Crystal & Symmetry & Case & Theory & Result \\
\hline
hcp Sc & P63/mmc & - & PW91 & density of states within about 0.2 eV of the Fermi level 1.922 states/eV per atom; mean Fermi velocity 2.441 10⁵ m/s \\
PbSi3CGe3 & Pmm2 & +2% biaxial strain in the (100) plane & revTPSS & density of states within about 0.2 eV of the Fermi level 0.207 states/eV per atom \\
Pt2SSeTe2 & Pm & +1% biaxial strain in the (001) plane & LDA & density of states within about 0.2 eV of the Fermi level 0.331 states/eV per atom \\
Hg$_{4}$PbSe$_{5}$ & No. 139 & under 3 GPa pressure & optB88-vdW & density of states within about 0.2 eV of the Fermi level 0.356 states/eV per atom \\